First-principles data

Q: What does PBE0-D3(BJ)//ωB97X-D3(BJ) give for the gas-phase ion-pair formation e⁻ + Hf(NMe2)3 → Hf(NMe2)2⁺ + NMe2⁻ + e⁻ (remark: not checked against measurements)?
A: The thermodynamic threshold energy at 0 K is 8.96 eV.

Task: estimate the rev-vdW-DF2 result for CH3F adsorbed on Si-terminated C54-TiSi2(111) (remark: this method missed its lab check on binding energies).
Answer: harmonic Gibbs free energy of adsorption at 10 Pa and 200 °C 0.77 eV, harmonic Gibbs free energy of adsorption at 10 Pa and 300 °C 0.95 eV and harmonic Gibbs free energy of adsorption at 10 Pa and 400 °C 1.14 eV